First-principles data

crystal	system	functional	remark	harmonic mean of the directional hole effective masses [mₑ]
Sb2AsPO8	2D sheet	GGA-PBEsol	doubtful	0.740
Sc2SSeTe	sheet	DFT-LDA	-	0.163